Simulation summary

Crystal & Space group & System & Functional & Remark & Result \\
\hline
aluminium antimonide (AlSb) & P3m1 & neutral H at an interstitial site, biaxial ε$_∥$ = +2.25% on (0001), 36 atoms/cell & LDA & - & maximum host-atom displacement 0.999 Å \\
Al$_3$Ga$_2$InAs$_6$ & Pm & Pb substituting for Ga (site 1 of 2), 1 of 4 replaced & RPBE+D3 & doubtful: it includes the strain energy of another functional's geometry & substitution energy 1.5 eV \\
Mn$_2$BaP$_2$ & - & (101) slab, roughly 7 Å in thickness, outermost P sites occupied by As & PBEsol & - & calculated band gap E$_g$ 0.0 eV \\
Ga$_3$InAs$_2$Sb$_2$ & Amm2 & neutral missing Ga atom (site 1 of 2), relative to the pure elements, supercell of 32 atoms & PBE & - & formation enthalpy 2.4 eV \\
Li2Ga2SiGe & P-4m2 & - & optB86b-vdW & - & volume 17 Å^3/atom \\
kesterite-type copper zinc tin sulfide & - & neutral missing Sn atom, relative to the pure elements, supercell of 32 atoms & PET-OMat-S (machine-learned potential) & - & formation enthalpy 3.1 eV \\
K$_3$RbPd$_6$Te$_8$ (potassium rubidium palladium telluride) & C2 & - & PBE & - & ρ 5.399 g/cc; mean nearest-neighbour (NN) spacing 2.910 Å; a-axis lattice constant 6.876 Å; cell length b 28.16 Å; c-axis length 6.817 Å; β (conventional cell) 119.8 deg \\
Hg$_5$Se$_2$Te$_3$ & R3m & (11$\bar{2}$0) surface, 9.2 Å thick film & r2SCAN+D3(BJ) & doubtful: it includes the strain energy of another functional's geometry & specific surface energy 0.2 J/m^2 \\
SnGe$_7$ & P3m1 & - & PBEsol & - & a-axis lattice constant 4.093 Å; c-axis length 13.41 Å \\
Al2CTe & R3m & - & PBE & - & calculated band gap E$_g$ 0.0 eV \\
elemental silicon (Si) & - & (001) slab, roughly 10 Å in thickness, outermost Si sites occupied by Ge & LDA & doubtful & electronic density of states near the Fermi level (within about 0.2 eV) 0.388 states/eV per atom \\
hafnium dioxide (HfO$_2$) & P4$_2$/nmc & neutral missing Hf atom, supercell of 24 atoms, under oxygen-rich conditions & SevenNet-l3i5 (machine-learned potential) & - & formation enthalpy 6.0 eV \\
lutecium (Lu) & P6$_3$/mmc & (0001) surface, 8.0 Å thick film & r2SCAN+SOC & doubtful: it includes the strain energy of another functional's geometry & specific surface energy 1.3 J/m^2 \\
TaHfSe$_2$Te$_2$ & Pm & 2D sheet, 3-layer stack & LDA & doubtful & vacuum work function 5.1 eV \\
Al$_3$In$_2$P$_4$As & R3m & (11$\bar{2}$0) surface, 8.0 Å thick film & PBEsol & - & specific surface energy 0.8 J/m^2 \\
SnTaSe$_4$ & P2/m & neutral missing Se atom (next to 1 Sn and 2 Ta), 24 atoms/cell & PBE+D3(BJ) & - & average outward movement of the atoms coordinating the defect site 0.354 Å; maximum host-atom displacement 0.493 Å \\